Calculated properties

Task: estimate the r2SCAN+U result for Sr$_3$Co$_2$TaO$_9$ (space group C2).
Answer: CBM effective mass 1.20 m_e

Task: estimate the r2SCAN result for Mg$_2$NF (space group R$\bar{3}$m).
Answer: electron DOS mass m$_{de}$ 0.33 m_e, effective density of states in the conduction band at room temperature 4.8e+18 per cm³, hole effective mass m$_h$* 1.8 m_e, valence-band density-of-states effective mass 5.7 m_e, valence-band effective DOS at room temperature 3.4e+20 per cm³ and energy separation ΔE to the next valence band 0.00 eV

Q: What does r2SCAN give for TaCoSi (space group P2$_1$/m)?
A: The R at λ = 450 nm is 51 %, the R at λ = 550 nm is 54 %, the R at λ = 633 nm is 55 % and the R at λ = 650 nm is 56 %.

Q: What does r2SCAN give for TlPuO$_4$ (space group P2$_1$/c)?
A: The computed bandgap is 1.7 eV.

Task: estimate the r2SCAN result for Ni$_7$Sn$_3$ (space group C2/m).
Answer: nearest-neighbour bond length d(Ni–Sn) 2.54 Å and shortest Ni–Ni distance 2.58 Å

Q: What does r2SCAN+rVV10 give for C$_{10}$H$_{16}$Ag$_2$I$_4$N$_4$ (space group P$\bar{1}$)?
A: The shear modulus is 5.5 GPa, the E is 14.5 GPa, the Poisson coefficient is 0.32, the ρ is 3.20 g cm⁻³, the bulk modulus is 13.3 GPa and the universal anisotropic index is 2.0.

Q: What does r2SCAN give for Ca$_8$Zn$_4$Ge$_5$Si$_3$O$_{28}$ (space group P1)?
A: The ⟨q$_{Bader}$⟩(Ca) is 1.65 e, the ⟨q$_{Bader}$⟩(Zn) is 1.32 e, the ⟨q$_{Bader}$⟩(Ge) is 2.43 e, the ⟨q$_{Bader}$⟩(Si) is 3.30 e and the ⟨q$_{Bader}$⟩(O) is -1.45 e.

Task: estimate the r2SCAN result for Zr2Pt9In (space group P4/mmm).
Answer: enthalpy of formation -0.9 eV per atom

Task: estimate the r2SCAN result for MgMnInS$_4$ (space group Imma).
Answer: nearest-neighbour bond length d(Mn–S) 2.42 Å, nearest-neighbour bond length d(Mg–S) 2.45 Å and nearest-neighbour bond length d(In–S) 2.60 Å

Task: estimate the r2SCAN+U shifted to the HSE06 gap result for V6O7F5 (space group P1).
Answer: refractive index n for 589 nm light polarised at 34° to the c axis 2.58, n(589 nm) at 31° from the a axis 2.74 and refractive index for 589 nm light polarised at an angle of 51° to the b-axis 3.12

Task: estimate the r2SCAN result for Hf$_3$CoSi$_3$ (space group C2/m).
Answer: nearest-neighbour bond length d(Co–Si) 2.23 Å, shortest Si–Si distance 2.39 Å and nearest-neighbour bond length d(Hf–Si) 2.66 Å

Task: estimate the r2SCAN+U result for LaTiO$_3$ (space group R$\bar{3}$c).
Answer: C$_{11}$ 316 GPa, C$_{12}$ 153 GPa, C$_{13}$ 106 GPa, C$_{33}$ 262 GPa, C$_{44}$ 49.1 GPa and C$_{14}$ 1.1 GPa